[DFT (PBEsol)] PdNiSi2 (P4mm) (remark: without LO-TO splitting): highest-frequency Γ mode without LO–TO splitting = 391 cm⁻¹
[EAM (force field)] Al3 Ta1 Ti2 (Pmmm, No. 47) (remark: doubtful: it relaxed to a cell whose proportions differ from the given one's by over 8%; without LO-TO splitting): highest-frequency Γ mode without LO–TO splitting = 261 cm⁻¹
[Stillinger-Weber (force field)] Cd2 Hg1 S2 Se1 (P3m1, No. 156) (remark: without LO-TO splitting): highest-frequency Γ mode without LO–TO splitting = 359 cm⁻¹
[SevenNet-l3i5 (machine-learned potential)] Co1 Ni1 Pt1 (Imm2, No. 44) (remark: without LO-TO splitting): highest-frequency Γ mode without LO–TO splitting = 228 cm⁻¹
[PET-OMAD-S (machine-learned potential)] Bi1 Sb3 Se2 Te4 (Cm, No. 8) (remark: without LO-TO splitting): highest-frequency Γ mode without LO–TO splitting = 166 cm⁻¹
[PET-OMat-S (machine-learned potential)] CoPt3Ni2 (P4/mmm) (remark: without LO-TO splitting): highest-frequency Γ mode without LO–TO splitting = 234 cm⁻¹
[DFT (PBEsol)] ordered NiGe0.5Si0.5 (Pmm2, No. 25) (remark: without LO-TO splitting): highest-frequency Γ mode without LO–TO splitting = 372 cm⁻¹
[DFT (PBE)] Al1 As5 Ga2 In2 (R3m, No. 160) (remark: without LO-TO splitting): highest-frequency Γ mode without LO–TO splitting = 351 cm⁻¹
[DFT (PBEsol)] ordered Sn0.5Ge0.25Si0.25 (Cm, No. 8) (remark: without LO-TO splitting): highest-frequency Γ mode without LO–TO splitting = 248 cm⁻¹
[PET-OMat-S+D3(BJ) (machine-learned potential)] Hg4ZnTe5 (Imm2) (remark: without LO-TO splitting): highest-frequency Γ mode without LO–TO splitting = 174 cm⁻¹
[PET-OMat-S (machine-learned potential)] Fe2 Mn1 Ni1 (P4/mmm, No. 123) (remark: without LO-TO splitting): highest-frequency Γ mode without LO–TO splitting = 258 cm⁻¹
[PBE+D3(BJ)] HfSnS2Se2 (P2/m) (remark: without LO-TO splitting): highest-frequency Γ mode without LO–TO splitting = 305 cm⁻¹